Simulation summary

OFR2 run on Zr2N [R-3m] finished: volume = 16.1 Å³/atom
PET-MAD-S 1.6 (machine-learned potential) run on RbSc2Br7 (rubidium scandium bromide) [Cmmm] finished: volume = 31.8 Å³/atom
BEEF-vdW run on LaRuGe3 [I4mm] finished: calculated band gap = 0.00 eV
r²SCAN run on Nb3VPt6Zn2 intermetallic [I4mm] finished: calculated band gap = 0.00 eV
optPBE-vdW run on Cs2TeBr4I2 [I4/mmm] finished: volume = 41.1 Å³/atom
r²SCAN run on Sn4RuP4 (tin ruthenium phosphide) [P1] finished: mean electron effective mass = 0.25 m_e
r²SCAN run on InGa3N4 [P-43m] finished: lattice constant a = 4.631 Å, density = 6.353 g/cm³, mean distance to the nearest neighbour = 1.989 Å, shortest distance from Ga to its first shell of neighbours = 1.970 Å, longest distance from Ga to its first shell of neighbours = 1.970 Å
r²SCAN run on BaO3 (barium oxide) [Aea2] finished: calculated band gap = 2.99 eV
PBEsol run on AlGa2BN4 [P-42m] finished: elastic constant C13 = 167.5 GPa, elastic constant C33 = 332.1 GPa, elastic constant C44 = 188.2 GPa, Poisson's ratio (Hill average) = 0.242, Vickers hardness (empirical estimate) = 21.25 GPa, longitudinal speed of sound in a polycrystal = 9.047 km/s
HISS run on Ba2H3Br [P-3m1], cell parameters taken from Ba2H3I finished: calculated band gap = 3.50 eV
HSE03 run on Ti3AlC [Pm-3m] finished: calculated band gap = 0.00 eV
PBEsol run on SrMgZnSi2 (strontium magnesium zinc silicide) [I-4m2] finished: volume = 20.2 Å³/atom